Computed values

1. (Nb, N) co-substituted perovskite BaTiO$_{3}$ (1 Nb on Ti sites and 1 N on O sites per 8 formula units), lowest arrangement found, stress-free, space group Cm, pseudocubic axes a ≤ b ≤ c: DFT (LDA) (remark: not checked against measurements; the cell is polar, so this may be a frozen ferroelectric's response; includes local shifts around the defects) P$_{ionic}$ from formal oxidation states 20.3 μC cm⁻²
2. RuTi (No. 221), Si diffusing by the vacancy mechanism, on Ru's site, paired with a vacancy of Ru: DFT (r2SCAN) (remark: a structure wasn't relaxed in its final electronic state) q$_{Bader}$(Si) at the transition state 0.37 e, local magnetic moment on Si in the transition state 0.03 μB, transition-state relaxation volume 1.3 Å³, d$_{min}$(Si-Ru) at the TS 2.26 Å, d$_{min}$(Si-Ti) at the TS 2.68 Å
3. hydroxylated MgO(111), with 13.1 bridging OH per nm², surface O atom (bonded to 2 H and 3 Mg; donating 2 H bonds to O; 0.3 Å above the adsorbate-free surface's top heavy atom) beside reacted acetylacetone (enol) (split into C5H7O2 (with no bond to the surface) and H (on O)), coverage 1.09 per nm²: HSE06 ΔSCF on r2SCAN+rVV10 geometries (remark: other products may be lower) O 1s core-level binding energy (CLBE, from the surface's pre-adsorption vacuum level, aligned to one measured peak) 535.67 eV, ΔBE(O 1s) vs. the substrate peak 3.58 eV
4. gaseous Mo(NtBu)(NH2)2, name: diamido(tert-butylimido)molybdenum: binary-encounter-Bethe (BEB) theory on G0W0 levels//ωB97X-D3(BJ) (remark: not checked against measurements; a ground state's spin is unsure) electron-impact TICS at 50 eV 25.6 Å², electron-impact TICS at 70 eV 26.8 Å², electron-impact TICS at 100 eV 25.9 Å², electron-impact TICS at 200 eV 20.4 Å², electron-impact TICS at 500 eV 11.9 Å², electron-impact TICS at 1000 eV 7.20 Å²